compound  method  remark  result
Cr_Mo–H_ad defect pair in a free-standing trigonal-prismatic (2H) MoTe2 monolayer  rev-vdW-DF2  the same atoms are lower as another defect; its spin or shape changed in this method; a lower bound, as the guest's own compounds aren't counted; not checked against measurements  E_f(X⁰) under Mo-rich conditions (μ_Cr from bulk bcc Cr, μ_H from gas-phase H2) 1.84 eV; E_f(X⁰) under Te-rich conditions (μ_Cr from bulk bcc Cr, μ_H from gas-phase H2) 1.31 eV
Mn on W's site beside O on Se's site in free-standing monolayer 2H-WSe2  rev-vdW-DF2  its spin or shape changed in this method; not checked against measurements  formation energy when neutral (from α-Mn, O2 gas, bcc W and solid Se) -0.44 eV
vanadium on In's site in free-standing monolayer InSe  HSE06  a hybrid suits the metal reservoir poorly; a lower bound, as the guest's own compounds aren't counted; not checked against measurements  formation energy of the neutral defect, In-rich, relative to body-centred cubic V 0.09 eV; formation energy of the neutral defect, Se-rich, relative to body-centred cubic V -1.20 eV
an adatom of Cl on the S face on free-standing monolayer WSSe (Janus 2H)  r2SCAN+rVV10  not checked against measurements  uncharged-defect formation energy (μ from Cl2 gas) 0.45 eV
Si on Se's site in free-standing monolayer GaSe  rev-vdW-DF2  not checked against measurements  formation energy when neutral (from diamond-structure Si and solid Se) 2.63 eV
H adatom defect in free-standing monolayer TiS3  HSE06  depends on the cell's size; the same atoms are lower as another defect; not checked against measurements  uncharged-defect formation energy (μ from H2 gas) 0.90 eV
P-for-W substitution in a freestanding 2H-phase WS2 monolayer  r2SCAN+rVV10  not checked against measurements  formation energy when neutral (from black P and bcc W) 5.33 eV
Y_Mo–H_ad defect pair in a free-standing trigonal-prismatic (2H) MoS2 monolayer  rev-vdW-DF2  the same atoms are lower as another defect; not checked against measurements  formation energy when neutral (from hcp Y, H2 gas and bcc Mo) 1.21 eV
(CH2)_N in free-standing monolayer h-BN  r2SCAN+rVV10  the same atoms are lower as another defect; not checked against measurements  formation energy when neutral (from graphite, H2 gas and N2 gas) 4.90 eV
substitutional Ni on the P site in freestanding single-layer black phosphorus  r2SCAN+rVV10  not checked against measurements  formation energy when neutral (from fcc Ni and black P) 1.13 eV; neutral-defect formation energy (μ_P from the host monolayer, other species from elemental references) 1.22 eV
Ga-for-Mo substitution in a freestanding 2H-phase MoSe2 monolayer  HSE06  not checked against measurements  formation energy when neutral (from solid Ga and bcc Mo) 4.14 eV
silicon atom replacing tin in a free-standing SnO monolayer  rev-vdW-DF2  the same atoms are lower as another defect; not checked against measurements  formation energy when neutral (from diamond-structure Si and α-Sn) -0.50 eV
lead atom replacing gallium in a free-standing GaS monolayer  HSE06  not checked against measurements  formation energy in the neutral charge state with fcc Pb and solid Ga as references 2.39 eV
In on S's site in free-standing monolayer 1T-HfS2  rev-vdW-DF2  depends on the cell's size; not checked against measurements  E_f (q = 0) vs. solid In and α-S 3.49 eV
single Si adatom on a freestanding 1T-PtSe2 monolayer  rev-vdW-DF2  depends on the cell's size; the same atoms are lower as another defect; not checked against measurements  formation energy when neutral (from diamond-structure Si) 1.12 eV
Os on Pt's site in free-standing monolayer 1T-PtS2  r2SCAN+rVV10  a lower bound, as the guest's own compounds aren't counted; not checked against measurements  neutral-state formation energy at Pt-rich chemical potentials, with hexagonal close-packed osmium as the Os source 1.46 eV; neutral-state formation energy at S-rich chemical potentials, with hexagonal close-packed osmium as the Os source 0.36 eV